Task: estimate the r²SCAN+rVV10 result for a surface Cu atom (bonded to 8 Cu, and to C and Co of the adsorbate; level with the adsorbate-free surface's top heavy atom) beside the adsorbed product of the step CoCp(CO)2 → Co(C5H5)(CO)* + CO* on clean Cu(100) (adsorbed at an areal density of 0.99/nm²) (remark: the product may have lower forms).
Answer: minimum Cu–Cu bond length 2.46 Å, length of the longest copper–copper bond 2.61 Å, bond length between surface Cu and adsorbate C 2.04 Å and bond length between surface Cu and adsorbate Co 2.48 Å